Calculated properties

Task: estimate the transition-state theory on rev-vdW-DF2//r²SCAN+rVV10 result for the reaction MoCl5 → MoCl4(CH3)* + Cl* (in which the surface's Si-C bond parts, with what it took from the surface in brackets) on a-SiO2 surface terminated by 4.1 Si-CH3 nm⁻² (1.45 nm² cell, gas at 10 Pa) (remark: this method missed its lab check on sticking probabilities; may include the release of crowding strain; one patch of a glass that a learned potential made; the slab may have a lower form).
Answer: Arrhenius parameter Ea for the rate constant from the adsorbed state at 250 °C 2.11 eV, decadic logarithm of the rate coefficient in s⁻¹ for reaction out of the adsorbed state at 250 °C -8.9, log10(k_rev/s⁻¹) at 250 °C -7.8 and log10 of the fraction of impinging molecules that react at 250 °C -22.2